Simulation summary

Calculations on near-interfacial V_O in an amorphous La$_{2}$O$_{3}$/HfO$_{2}$ bilayer, both layers amorphous (3.2 Å into the amorphous HfO2 from interface 2, at a site bonded to 3 Hf) with HSE06 hybrid DFT (remark: one site in one model; the glass itself may hold the carrier; this method missed its lab check; includes rebonding) yield a vertical level above valence band of amorphous La2O3 (charge -1 to -2) of 4.96 eV, a relaxation energy after the vertical transition (charge -1 to -2) of 0.76 eV, a vertical level above valence band of amorphous La2O3 (charge -2 to -1) of 3.28 eV, a relaxation energy after the vertical transition (charge -2 to -1) of 0.92 eV and a mass-weighted displacement ΔQ between the charge states (-1/-2) of 8.7 amu^½ Å.

With HSE06 hybrid DFT, we obtain for near-interfacial V_O in an amorphous La$_{2}$O$_{3}$/SiO$_{2}$ bilayer, both layers amorphous (1.5 Å into the amorphous La2O3 from interface 2, at a site bonded to 4 La) (remark: one site in one model; a nearby site is lower; a lower state of another sort isn't counted; not converged with the cell's size; a lower structure may be missing; this method missed its lab check; includes rebonding) a vertical level above valence band of amorphous La2O3 (charge +2 to +1) of 4.46 eV, a relaxation energy after the vertical transition (charge +2 to +1) of 0.98 eV, a vertical level above valence band of amorphous La2O3 (charge +1 to +2) of 1.90 eV, a relaxation energy after the vertical transition (charge +1 to +2) of 1.57 eV and a mass-weighted displacement ΔQ between the charge states (+2/+1) of 26.4 amu^½ Å.